Calculations on a (100)-oriented intermetallic PtNi₈ surface [I4/mmm] (3.7 Å thick film) with PBEsol+DMFT yield a computed band-gap energy of 0.0 eV.

Calculations on a (10-10)-oriented surface of barium hafnium sulfide (BaHfS₃) [R-3c] (8.1 Å thick film) with PET-MAD-S 1.6 (machine-learned potential) yield a specific surface energy of 0.6 J m⁻².